When C6H6N4O3Pb (P-1) is calculated with r2SCAN+rVV10, the Pugh's ratio B/G is 2.17, the compressional wave velocity is 3.53 km s⁻¹, the v_t is 1.89 km s⁻¹, the v_m is 2.11 km s⁻¹, the Debye temperature is 289 K and the lower limit of lattice thermal conductivity is 0.86 W m-1 K-1.